We ran r2SCAN+rVV10 on AuAlSe2 [Ibam] and found that its in-plane electron effective mass is 0.35 m_e, its density-of-states mass of conduction electrons is 0.49 m_e, its effective DOS Nc (T = 300 K) is 8.5e+18 cm^-3, its energy offset of the second conduction band from the first is 0.06 eV, its hole effective mass is 0.32 m_e and its intralayer hole effective mass is 0.27 m_e.
We ran r2SCAN+rVV10 on C14H18N3OP [Cmc21, No. 36] and found that its oxygen 2p occupation number per atom is 5.0, its normalized first moment of the occupied O 2p projected density of states about the VBM is -3.49 eV, its nitrogen 2p occupation number per atom is 3.8 and its normalized first moment of the occupied N 2p projected density of states about the VBM is -5.22 eV.
When GeO6Sr2Ti [Fm-3m, No. 225] is calculated with r2SCAN, the titanium 3d occupation number per atom is 2.0, the normalized first moment of the occupied Ti 3d projected density of states about the VBM is -3.43 eV, the germanium 4s occupation number per atom is 0.6, the normalized first moment of the occupied Ge 4s projected density of states about the VBM is -7.74 eV, the germanium 4p occupation number per atom is 0.9 and the normalized first moment of the occupied Ge 4p projected density of states about the VBM is -4.86 eV.
When CuPPtSe2 [Cmc21, No. 36] is calculated with r2SCAN, the reflectivity at 450 nm is 42 %, the reflectivity at 550 nm is 48 %, the reflectivity at 633 nm is 47 % and the reflectivity at 650 nm is 47 %.